First-principles data

With PBEsol, we obtain for CSi2 (P-3m1) a volumetric mass density of 2.960 g/cm^3, an average nearest-neighbor distance of 1.909 angstrom, a length of lattice vector a of 3.197 angstrom, a lattice parameter c of 8.641 angstrom and a mean C-site bond distance (CN = 4) of 1.929 angstrom.

Calculations on cristobalite-type boron phosphate (#82) with HSE06@PBE yield a theoretical band gap of 9.42 eV.